Calculated properties

1. Hg4 Mg1 Se5 (I-4m2, No. 119), in the MgHg<sub>4</sub>S<sub>5</sub> lattice: optB88-vdW calculated bandgap 0.00 eV
2. NaGaI4 (I-4): hybrid DFT (HSE06) calculated bandgap 3.94 eV
3. Al7 Ru2 (P-31m, No. 162): HISS calculated bandgap 0.00 eV
4. Cd1 Li2 O4 Pb1 (I-42m, No. 121): r2SCANh calculated bandgap 1.99 eV
5. Ag2Se (Pnma): r2SCANh (remark: doubtful) calculated bandgap 0.40 eV; vs observed: Ag2Se (P212121): band gap 0.08 eV (293 K)
6. NiAs-type TiSe (P63/mmc), +1% biaxial strain in the (11-20) plane: hybrid DFT (HSE06) calculated bandgap 0.00 eV
7. Al2ScGaN4 (R3m): TPSS calculated bandgap 1.40 eV
8. Bi4 O4 Se3 (Amm2, No. 38), -3.6% (010) biaxial strain: hybrid DFT (HSE06) calculated bandgap 0.94 eV